Computed values

LaCd5 (P6/mmm, #191) was studied in LDA, where its average DOS within approximately ±0.2 eV of the Fermi level equals 0.417 states/eV per atom.
WMoAl2 (Pm) was studied in rSCAN, where its calculated band gap E_g equals 0.00 eV.